Simulation summary

Calculations on Cd4TeS3 (P-43m) with DFT-r2SCAN yield an incompressibility of 54 GPa. Calculations on CrCu₄₈Sn₁₅ (Fmm2) with DFT-r2SCAN yield an incompressibility of 124 GPa. Calculations on Tl4Nb4O13 (F-43m) with DFT-r2SCAN yield an incompressibility of 143 GPa. Calculations on PuNiIn₅ (P4/mmm) with DFT-r2SCAN yield an incompressibility of 72 GPa. With DFT-r2SCAN, we obtain for Zr5Zn4 (P63/mcm) an incompressibility of 102 GPa. Calculations on Sb₂AsS₂ (C2/m) with r2SCAN+rVV10 yield an incompressibility of 34 GPa. With r2SCAN+rVV10, we obtain for K2AuAsS4 (P21/m) an incompressibility of 21 GPa. With r2SCAN+rVV10, we obtain for VZn₆ (R3̄) an incompressibility of 99 GPa. With DFT-r2SCAN, we obtain for Hf₂BiN (P6₃/mmc) an incompressibility of 148 GPa. With DFT-r2SCAN, we obtain for Sm₂RhGe₃ (P6₃/mmc) an incompressibility of 98 GPa. Calculations on SrRhAs (P2₁3) with DFT-r2SCAN yield an incompressibility of 83 GPa. With r2SCAN+rVV10, we obtain for Cu₂SnSeS₂ (Cmc2₁) an incompressibility of 73 GPa. Calculations on spinel Lu₂CdSe₄ with DFT-r2SCAN yield an incompressibility of 61 GPa. Calculations on In₉Sb₈N (P1) with DFT-r2SCAN yield an incompressibility of 47 GPa. Calculations on NaSnN (P6₃mc) with r2SCAN+rVV10 yield an incompressibility of 62 GPa. With DFT-r2SCAN, we obtain for Ba₃SnN (P6₃/mmc) an incompressibility of 24 GPa. Calculations on Zr₁₆SnSi₇ (I422) with DFT-r2SCAN yield an incompressibility of 128 GPa. Calculations on Hf₂BeB₃ (Pmm2) with DFT-r2SCAN yield an incompressibility of 221 GPa. Calculations on MgZn₄O₅ (I4/m) with r2SCAN+rVV10 yield an incompressibility of 192 GPa. With DFT-r2SCAN, we obtain for SmHfF₇ (P2₁/c) an incompressibility of 48 GPa. With DFT-r2SCAN, we obtain for La₂Pd₅Cu₅ (Cmmm) an incompressibility of 130 GPa. With r2SCAN+D4, we obtain for HgC₄N₂H₄Br₂ (C2/m) an incompressibility of 17 GPa. With r2SCAN+rVV10, we obtain for HfTaSi (I4/mmm) an incompressibility of 176 GPa. With DFT-r2SCAN, we obtain for CoAl2F9 (P-3m1) an incompressibility of 126 GPa.